Calculated properties

Li2ClBr (P3m1) (+2% biaxial strain in the (0001) plane) was studied in GW (G0W0 from PBEsol), where its calculated electronic band gap equals 7.79 eV.